First-principles data

We ran detailed balance with unit sticking on rev-vdW-DF2 on the CHCOH/Ru(10-11) adsorption system (remark: this method missed its lab check on binding energies) and found that its desorption rate constant at 200 °C, log10(k/s⁻¹) is -23.9, its desorption rate constant at 300 °C, log10(k/s⁻¹) is -16.6 and its desorption rate constant at 400 °C, log10(k/s⁻¹) is -11.6.

We ran detailed balance with unit sticking on RPBE//rev-vdW-DF2 on the SiH$_3$F/Mo(321) adsorption system (remark: the same calculation in rev-vdW-DF2 missed its lab check on binding energies; some starts fell apart, so it may be short-lived) and found that its desorption rate constant at 200 °C, log10(k/s⁻¹) is -1.8, its desorption rate constant at 300 °C, log10(k/s⁻¹) is 1.4 and its desorption rate constant at 400 °C, log10(k/s⁻¹) is 3.6.

We ran detailed balance with unit sticking on r2SCAN+rVV10//rev-vdW-DF2 on C$_2$H$_4$ on (110)-oriented tetragonal MoSi$_2$ with a mixed Mo/Si terminating layer (remark: the same calculation in rev-vdW-DF2 missed its lab check on binding energies) and found that its desorption rate constant at 200 °C, log10(k/s⁻¹) is 2.3, its desorption rate constant at 300 °C, log10(k/s⁻¹) is 4.9 and its desorption rate constant at 400 °C, log10(k/s⁻¹) is 6.8.